We ran ωB97M-V//ωB97X-D3(BJ) on the gas-phase fragmentation of PtO3⁺ to O⁺ and neutral PtO2 (remark: not checked against measurements; unsure, as CCSD(T) disagrees; the double hybrid and the other functionals disagree; spin-contaminated) and found that its dissociation energy at 0 K is 5.18 eV. When the gas-phase fragmentation of GeFBr2⁺ to Br⁺ and neutral GeFBr is calculated with ωB97M-V//ωB97X-D3(BJ) (remark: not checked against measurements), the dissociation energy at 0 K is 4.34 eV.